DFT results

DFT-PBEsol run on diffusion of the pair of substitutional W and a vacancy on Al sites along the Σ3 (112)[1-10] symmetric tilt grain boundary in CsCl-type IrAl (remark: not checked against measurements; may depend on the cell's width; not relaxed in its magnetic state) finished: segregation energy from the same defect in bulk IrAl (negative if bound) = -0.77 eV